Simulation summary

Compound & Case & Method & Remark & Result \\
\hline
melt-quenched amorphous Al2HfO5 & interstitial Na atom & HSE06 & this method failed its lab check; a learned potential made the glass; the carrier often lies away from the defect & σ[ε(+1/0)] over sites, level referenced to the VBM 0.37 eV \\
melt-quenched amorphous GeO2 & P-for-Ge substitution & HSE06 & this method failed its lab check; a learned potential made the glass; the carrier often lies away from the defect & σ[ε(+1/0)] over sites, level referenced to the VBM 0.39 eV; σ[ε(0/-1)] over sites, level referenced to the VBM 0.45 eV; σ[ε(+1/-1)] over sites, level referenced to the VBM 0.38 eV \\